First-principles data

* crystalline HfSc deposited on a-HfSiO₄, interfacial oxygen 7 nm⁻²: DFT-r2SCAN (remark: a learned potential made the glass) vacuum WF of the gate electrode with the dielectric removed 3.306 eV, work of separation with slabs frozen at the interface geometry 2.070 J m⁻²
* largely disordered BeRe on amorphous Al2O3: DFT-r2SCAN (remark: a learned potential made the glass) vacuum WF of the gate electrode with the dielectric removed 4.453 eV, work of separation with slabs frozen at the interface geometry 2.559 J m⁻²
* AgCd on amorphous Al2O3: DFT-r2SCAN (remark: a learned potential made the glass) vacuum WF of the gate electrode with the dielectric removed 3.991 eV, work of separation with slabs frozen at the interface geometry 0.658 J m⁻²
* crystalline Hf₃Ti deposited on a-HfO₂, interfacial oxygen 4.5 nm⁻²: DFT-r2SCAN (remark: a learned potential made the glass) vacuum WF of the gate electrode with the dielectric removed 3.944 eV, work of separation with slabs frozen at the interface geometry 3.718 J m⁻²
* largely disordered Ni₃Ba deposited on a-ZrO₂, interfacial oxygen 4.5 nm⁻²: DFT-r2SCAN (remark: a learned potential made the glass) vacuum WF of the gate electrode with the dielectric removed 2.578 eV
* crystalline TaAlC2 on amorphous Al2O3: DFT-r2SCAN (remark: a learned potential made the glass) vacuum WF of the gate electrode with the dielectric removed 4.288 eV, work of separation with slabs frozen at the interface geometry 1.897 J m⁻²
* crystalline Ta₃HfN₄ deposited on a-ZrO₂, interfacial oxygen 2 nm⁻²: DFT-r2SCAN (remark: a learned potential made the glass) vacuum WF of the gate electrode with the dielectric removed 5.757 eV, work of separation with slabs frozen at the interface geometry 2.533 J m⁻²
* crystalline Nb₃Zr deposited on a-ZrO₂, interfacial oxygen 2 nm⁻²: DFT-r2SCAN (remark: a learned potential made the glass) vacuum WF of the gate electrode with the dielectric removed 4.279 eV, work of separation with slabs frozen at the interface geometry 3.445 J m⁻²